Relaxed structures from a DFT study of the aqueous cleavage of the Si-H bond of Si(OH)F2-H by HF; 3 further explicit waters

They can include metastable forms and fragments. Learned potentials proposed many of the starting structures.

The products' complex (3 F, 9 H, 4 O and 1 Si atoms, singlet), relaxed in B3LYP-D4 in a continuum of water:
17
pbc="F F F"
O -0.265 2.444 1.153
Si 0.702 1.814 -0.016
F 0.066 1.22 -1.385
F 1.081 3.273 -0.721
H -2.602 -0.048 0.799
F 2.26 1.428 0.206
O 1.288 -1.944 -0.422
O -1.407 -2.203 -1.359
O 0.344 0.15 0.804
H -2.501 -0.657 1.247
H 0.742 -0.669 0.362
H 1.681 -2.636 0.135
H 1.961 -1.735 -1.091
H -0.393 3.403 1.108
H -0.477 -2.161 -1.06
H -0.597 -0.044 0.972
H -1.883 -1.638 -0.732

An intermediate (3 F, 9 H, 4 O and 1 Si atoms, singlet), relaxed in B3LYP-D4 in a continuum of water:
17
pbc="F F F"
O 0.176 0.564 -1.601
Si 1.719 0.236 -0.464
F 2.126 -0.909 -1.618
F 3.017 -0.173 0.521
H 1.039 1.093 0.533
F 2.535 1.468 -1.257
O -1.434 -0.576 1.8
O -2.096 0.954 -0.405
O 0.704 -1.256 0.345
H -0.717 0.736 -1.148
H -0.096 -1.026 0.899
H -1.217 -0.12 2.629
H -2.023 -1.306 2.054
H 0.026 -0.067 -2.325
H -1.976 0.483 0.451
H 0.454 -1.988 -0.244
H -2.237 1.885 -0.171
